Computed values

Within r²SCAN+rVV10, HfSSe/HfSe2 heterobilayer (top/bottom) in AbC/BaC stacking, upper layer S-Hf-Se bottom to top (sites lettered from the bottom, anions in capitals, strained to a common lattice) (remark: not checked against measurements) is found to have a valence band maximum relative to the vacuum above (at Γ) of -5.899 eV, a share of the valence band maximum on layer 1 from the bottom of 99 %, a share of the valence band maximum on layer 2 from the bottom of 1 %, a conduction band minimum relative to the vacuum above (at M) of -5.086 eV, a share of the conduction band minimum on layer 1 from the bottom of 99 % and a share of the conduction band minimum on layer 2 from the bottom of 1 %.